At the r2SCAN+rVV10 level, the band of the Ge-H stretch of GeH bonded to three Si (one mode per cell) at the reacting site before the step Cl* + H* → HCl(g) (at two bonded surface atoms (Si-Cl and Ge-H)) on Si(110) slab with H atoms on the remaining surface sites (1.3 nm² surface cell) shows a harmonic vibrational frequency of 2069 1/cm, a Morse-corrected vibrational frequency of 1989 1/cm and a harmonic wavenumber after deuteration (H → D) of 1472 1/cm.

At the HSE06 at r2SCAN's lattice level, B on Si's site next to interstitial K in α-quartz SiO2 (space group P3221) (charge 0, C1 symmetry, local vibrational mode: the 2nd highest of 2, in a phonon gap) (remark: its lab check passed, but had no case like this; the structure may be metastable in r2SCAN; may lie within the host's longitudinal optical band) shows a harmonic frequency of 919 1/cm.